- clean (110) face of GaP, neutral Se atom on P's site, 1.25 nm² slab cell: r2SCAN+rVV10 (remark: this method missed its lab check; may include the trapping of the dopant's carrier) surface segregation energy from the 6th atomic layer, negative if favorable -1.08 eV, E(layer 2) − E(layer 6) -0.36 eV, segregation energy from the 6th to the 3rd atomic layer, negative if favorable -0.35 eV, fourth-layer segregation energy, referenced to the sixth layer, negative if favourable -0.24 eV
- reaction Al(CH3CH(CH2)CH3)(EtCp)* → Al(EtCp)* + CH3CH(CH2)CH3* on Al-terminated RuAl(100): rev-vdW-DF2 (remark: this method missed its lab check) activation energy from the adsorbed reactant 0.83 eV
- a-InGaZnO4 at a low density of 5.53 g/cm³, In atom (neighbours O at 2.07, 2.09, 2.16, 2.17 and 2.21 Å; nearest metal Ga at 3.00 Å; 5.84 Å from the defect) at an O vacancy holding one H (charge 0; as H on metal; the missing O was bonded to 1 In, 1 Ga and 1 Zn; nearest metals Ga at 1.7 Å, Zn at 2.2 Å, In at 2.6 Å, Zn at 3.1 Å and Zn at 3.5 Å): DFT (r2SCAN) (remark: a learned potential made the glass; this form is never the stable one in HSE06) s-orbital spin population in the atom's PAW sphere 0.006 electrons, p spin population ρp inside the atom's PAW sphere 0.003 electrons, d-orbital spin population in the atom's PAW sphere 0.001 electrons
- bixbyite In2O3 (Ia-3), N on O's site next to a vacancy of In, on the In site with 6 O neighbours at a mean 2.19 Å, net spin 1 μB at charge +3 and 0 μB at charge +2: DD-r2SCAN (remark: it has rearranged away from the named sites; one charge is never the lowest (negative U); the same atoms are lower as another defect; such barriers missed their lab check, and real ones can be far lower) ΔEb for electron capture, q = +3 (classical, from potential energy curves along the configuration coordinate) 0.52 eV, Marcus barrier for conduction-band electron capture by the +3 charge state 0.56 eV
- dissociation of adsorbed RhCl(CO)2 into adsorbed Rh(CO)2 and Cl on O-precovered Rh(211) (7.5 O atoms per nm²), simulation cell of 1.07 nm² in the surface plane: harmonic transition-state theory on r2SCAN+rVV10//rev-vdW-DF2 (remark: the same calculation in rev-vdW-DF2 missed its lab check on clean surfaces' barriers; the layer rearranges into a higher form than its reference, and a lower one may exist; the barrier may be too high, as the path starts above the reactants' lowest state; the slab's lower magnetic state isn't used; may be too fast, as any rise to the separated fragments isn't counted) base-10 logarithm of the forward reaction rate constant in s⁻¹ at 200 °C 10.6, base-10 logarithm of the forward reaction rate constant in s⁻¹ at 300 °C 11.2, base-10 logarithm of the forward reaction rate constant in s⁻¹ at 400 °C 11.5
- monoclinic HfO$_{2}$ (P2$_{1}$/c, no. 14), Tc substitutional on Hf, charge +1, spin 1, about C1 symmetry, nucleus: O with 1 Tc at 1.97 Å and 2 Hf at 2.11 to 2.15 Å, 1.97 Å from the atom with the most spin: PBEsol on HSE06 geometries a_iso(¹⁷O) -0.15 MHz, electron–nuclear dipolar coupling constant T for ¹⁷O (A∥ = A_iso + 2T) -6.73 MHz, CQ(¹⁷O) -4.36 MHz, N↑ − N↓ in the atom's Voronoi cell 0.134 electrons
- α-quartz germanium oxide (No. 152), Al_{Ge}, total magnetization (μB): 1 for q = 0, 0 for q = -1: hybrid DFT (HSE06) mass-weighted atomic displacement between the relaxed 0 and -1 charge states 2.56 amu^½ Å, ΔR_max between charge states 0 and -1 0.17 Å
- α-cristobalite SiO2(101) with 4.9 single silanols per nm², reaction Ga-O-H* + ZrCl4 → Ga-O-ZrCl3* + HCl (next cycle's ligand exchange; following O-H* + GaMe3 → O-GaMe2* + CH4 and then O-GaMe2* + H2O → O-GaMe(OH)* + CH4 and then O-GaMe(OH)* + H2O → O-Ga(OH)2* + CH4; the grafted Ga is bonded to one O and one OH of the surface), 1.63 nm² cell: transition-state theory on HSE06-D3(BJ)//r2SCAN+rVV10 (remark: r2SCAN+rVV10 missed its lab check on barriers; the products lie above the transition state; the starting surface has a lower form) log10(kf/s⁻¹) at 100 °C starting from the adsorbed pre-reaction complex 0.3, log10(kf/s⁻¹) at 200 °C starting from the adsorbed pre-reaction complex 3.0, log10(kf/s⁻¹) at 300 °C starting from the adsorbed pre-reaction complex 4.8, log10(kf/s⁻¹) at 400 °C starting from the adsorbed pre-reaction complex 6.1